DFT results

Task: estimate the HSE06 ΔSCF on r2SCAN+rVV10 geometries result for a surface In atom (bonded to 3 As, and to S of the adsorbate; 0.2 Å below the adsorbate-free surface's top heavy atom) beside the adsorbed product of the step H2S → SH* + H* (H2S dissociates at a bond to H) on pristine InAs(110) (coverage = 0.64/nm2) (remark: its lab check passed, but had no case like this; its calibration, in a metal, may not carry over; the product may have lower forms).
Answer: In 3d5/2 BE (vs. E_vac of the adsorbate-free surface, one-point calibration to experiment) 448.93 eV

Task: estimate the PBEsol ΔSCF on r2SCAN+rVV10 geometries result for a surface In atom (bonded to 3 P, and to O of the adsorbate; 0.3 Å below the adsorbate-free surface's top heavy atom) beside reacted RuO4 (split into O3Ru (on In and P) and O (on In and P)) on bare InP(110) (coverage 0.68 per nm²) (remark: its lab check passed, but had no case like this; its calibration, in a metal, may not carry over; other products may be lower).
Answer: In 3d5/2 BE (vs. E_vac of the adsorbate-free surface, one-point calibration to experiment) 449.02 eV

Q: What does r2SCAN ΔSCF on r2SCAN+rVV10 geometries give for an In atom (bonded to 3 C, and to N of the surface) of intact adsorbed InMe3 on β-Si3N4(10-10) termination carrying 4.5 NH2 + 4.5 NH per nm² (coverage = 0.76/nm2) (remark: its lab check passed, but had no case like this; its calibration, in a metal, may not carry over)?
A: The In 3d5/2 BE (vs. E_vac of the adsorbate-free surface, one-point calibration to experiment) is 448.02 eV.

Q: What does r2SCAN ΔSCF on r2SCAN+rVV10 geometries give for an In atom (in C5H13InNO; bonded to C and O, and to 2 O of the surface) of the adsorbed product of the step O-InMe(dmp)* + H2O → O-In(OH)(dmp)* + CH4 (earlier: InMe2(dmp) binds at O-H and loses Me as CH4; dmp = 3-dimethylaminopropyl) on hydroxylated wurtzite ZnO(0001) with a bridging OH density of 5.6 × 10¹⁴ cm⁻² (coverage = 0.92/nm2) (remark: its lab check passed, but had no case like this; the slab has an unscreened polarization field; the slab's own field lowers the top's lines by roughly 0.2 eV against the substrate's; its calibration, in a metal, may not carry over; the product may have lower forms)?
A: The In 3d5/2 BE (vs. E_vac of the adsorbate-free surface, one-point calibration to experiment) is 447.42 eV.

Task: estimate the PBEsol ΔSCF on r2SCAN+rVV10 geometries result for a surface In atom (bonded to 5 O, and to Cl of the adsorbate; 1.7 Å below the adsorbate-free surface's top heavy atom; one of 2 alike) beside reacted SiMe3Cl (split into C3H9Si (on O) and Cl (on In)) on hydroxylated bixbyite In2O3(111), with 3.4 bridging OH per nm² (coverage 0.56 per nm²) (remark: its lab check passed, but had no case like this; its calibration, in a metal, may not carry over; other products may be lower).
Answer: In 3d5/2 BE (vs. E_vac of the adsorbate-free surface, one-point calibration to experiment) 448.57 eV

Q: What does r2SCAN ΔSCF on r2SCAN+rVV10 geometries give for an In atom (in C2H6In; bonded to 2 C, and to O of the surface) of reacted InMe3 (split into C2H6In (on O) and C2H6 (with CH3 from the slab, with no bond to the surface)) on α-cristobalite SiO2(101) slab carrying 4.9 OCH3 per nm² of surface (coverage = 0.61/nm2) (remark: its lab check passed, but had no case like this; its calibration, in a metal, may not carry over; other products may be lower)?
A: The In 3d5/2 BE (vs. E_vac of the adsorbate-free surface, one-point calibration to experiment) is 449.58 eV.